compound, symmetry, system, functional, remark, computed band gap [eV], observed
HgF2, "Fm-3m, no. 225", under 1.5 GPa, PBE0@PBE, -, 3.75, -
antifluorite K2Se, "Fm-3m, no. 225", -, DFT (r2SCAN), -, 2.54, -
CaO, -, under 10 GPa, PBE0, -, 6.42, "CaO (rocksalt, Fm-3m) at ambient pressure: band gap = 6.9 eV"
2H-SnS2, -, -2.25% axial strain along [1-100] at fixed cross-section, PBEsol+D3, -, 0.73, "unstrained SnS2 (P-3m1): band gap = 2.2 eV (298 K, direct)"
ZnSiN2, "P3m1, no. 156", under 3 GPa, HSE06@PBE, -, 2.33, -
Mg8SnSi3, "Pm-3m, no. 221", -, DFT (PBEsol), -, 0.00, -
beta-PbO2, "P42/mnm, no. 136", under 6 GPa, hybrid DFT (HSE06), "doubtful: the step to a band edge, which was taken from another method's bands, may not hold here", 0.00, "PbO2 (β, P42/mnm) at ambient pressure: optical gap = 1.7 eV"
B1 BaSe, -, -, B3PW91, -, 3.32, "band gap = 3.42 eV (NaCl structure, 2 K, indirect, X-Gamma)"